| Compound | Symmetry | Method | Atomic volume [A^3/atom] |
|---|---|---|---|
| Sr2HfTiN4 | C2/m | DFT (PBEsol) | 13.3 |